{"compound": "α-cristobalite SiO2(101) with a single-silanol density of 4.9 nm⁻²", "system": "band of the O-H stretch of weakly hydrogen-bonded OH bonded to Si (one mode per cell) at the reacting site before the step O-H* + GaMe3 → O-GaMe2* + CH4, lateral cell size 1.6 nm²", "method": "PBEsol", "remark": "not checked against measurements", "infrared intensity I⊥ (per cell, field perpendicular to the surface plane) [km/mol]": 15}
{"compound": "Si(001)(2×1)-Cl", "system": "band of the umbrella of GeH3 bonded to Ge (one mode per cell) at the reacting site after the step GeH4(g) + Cl* → GeH3* + HCl(g) (at a surface Ge atom next to Si), lateral cell size 2.4 nm²", "method": "PBEsol", "remark": "not checked against measurements; the product may have lower forms; rough, from few k-points", "integrated IR absorption intensity per cell, summed over both in-plane polarisations [km/mol]": 90}